At the PET-OMAD-S (machine-learned potential) level, Ge<sub>3</sub>Sn (P-4m2, No. 115) shows an elastic constant C44 of 36.06 GPa, a Poisson's ratio (Hill average) of 0.278, a Vickers hardness (empirical estimate) of 4.315 GPa, a longitudinal speed of sound in a polycrystal of 4.131 km/s, a transverse speed of sound in a polycrystal of 2.289 km/s and an elastic Debye temperature of 257.5 K.